solid In(C15H22BN6) (C15H22BN6 has SMILES Cc1cc(C)n([BH-](n2nc(C)cc2C)n2nc(C)cc2C)n1), molecular crystal, space group Pnma, 4 formula units per primitive cell
functional: r²SCAN+rVV10//rev-vdW-DF2
remark: the same calculation in rev-vdW-DF2 missed its lab check on differences between like compounds
electronic energy change on sublimation (no vibrational terms): 147.4 kJ/mol
heat of sublimation at 298 K (approximated as static energy − 2RT): 142.4 kJ/mol

fluorinated bixbyite In2O3(111), with 3.4 bridging F per nm², after replacing 1.7 O per nm² by 2 F each, 1.78 nm² cell
functional: r²SCAN+rVV10
mean Bader charge of added F bonded to 2 In: -0.77 e
d(F-In), mean for added F bonded to 2 In: 2.207 angstrom

Mo (Im-3m), (5 4 -1) surface, unreconstructed, vicinal to (110)
functional: r²SCAN+rVV10 on rescaled PBEsol geometries
remark: not checked against measurements
electron work function: 4.49 eV

CH3C(C)CHC(CH3)CHO* dissociation to CH3C(C)CHC(CH3)CO* + H* at the (0001) surface of ruthenium
functional: rev-vdW-DF2
d_TS(C-H), breaking bond: 1.46 angstrom
abs(ν_imag) at the TS, rigid slab: 695 cm^-1
net adsorbate charge at the transition state from Bader analysis: -1.04 e
ZPE correction to the forward barrier: -0.13 eV